Calculated properties

DFT-r2SCAN gives the (100) facet of tetragonal Al2LaPtRh in P4/nmm, tetragonal (film 8.7 angstroms in thickness) a work function φ of 3.79 eV.
optPBE-vdW predicts that the (100) surface of BaPd2Ga in Pmmn (8.7 Å film) has a work function φ of 3.30 eV.